Computed values

Calculations on Nb5Ru [#123] (ε_[100] = -0.8%, uniaxial) with HSE06 yield a calculated E_g of 0.00 eV.

With WC, we obtain for BiCuO4 [Cmmm] (+1% biaxial strain in the (001) plane, other dimensions held) a density of electronic states g(E) within roughly 0.2 eV on either side of the Fermi level of 0.408 states/eV per atom.

With HSE06, we obtain for LaIrSiN [#129] a minimum optical phonon frequency ω_min at the Γ point (imaginary modes negative) of 96.38 cm⁻¹.

With vdW-DF3-opt1, we obtain for Sr2PtH4 [#139] (remark: without LO-TO splitting) a maximum zone-center phonon frequency (no LO-TO splitting) of 1988 cm⁻¹.

With r2SCAN, we obtain for Nb3Zn2 [I4/mmm] a volume per atom of 16.8 Å³/atom.

Calculations on Fr4ZnAs2 [#166] with PET-MAD-S 1.6+D3(BJ) (machine-learned potential) yield a minimum optical phonon frequency ω_min at the Γ point (imaginary modes negative) of 18.09 cm⁻¹.

With HISS, we obtain for SrRu2BGe2 [#123] a density of electronic states g(E) within roughly 0.2 eV on either side of the Fermi level of 0.244 states/eV per atom.

With SevenNet-0 (machine-learned potential), we obtain for TiNbMoAl [#99] a minimum optical phonon frequency ω_min at the Γ point (imaginary modes negative) of 118.8 cm⁻¹.

Calculations on Zr2RuSi2 [#127] with PET-OMat-S (machine-learned potential) yield a minimum optical phonon frequency ω_min at the Γ point (imaginary modes negative) of 81.87 cm⁻¹.

With PBEsol, we obtain for CaY3Pt4Zn2 [C2] (on the lattice of CaY3Pt4Cd2) a density of electronic states g(E) within roughly 0.2 eV on either side of the Fermi level of 0.526 states/eV per atom.

With PET-MAD-S 1.6+D3(BJ) (machine-learned potential), we obtain for ordered BaSe0.75Te0.25 [#139] an isotropic shear modulus μ (Hill approximation) of 23.66 GPa, an E_Hill of 58.87 GPa, a C11 of 89.71 GPa, a C12 of 12.25 GPa, a C13 of 12.48 GPa and a C33 of 91.42 GPa.

With r2SCAN, we obtain for Zr2AuAg [#65] (keeping the Zr2AuZn lattice) a minimum optical phonon frequency ω_min at the Γ point (imaginary modes negative) of 83.11 cm⁻¹.

Calculations on YAuF6 [#148] with PBEsol+U yield a density of electronic states g(E) within roughly 0.2 eV on either side of the Fermi level of 0.899 states/eV per atom.

With WC, we obtain for NbCoP [P-62m] a calculated E_g of 0.00 eV.

Calculations on LaNiGe3 [Fmm2] with PBEsol+SOC yield a calculated E_g of 0.00 eV.

Calculations on ZrSnSe2Te2 [C2/m] with PBEsol yield a bulk modulus K of 37 GPa.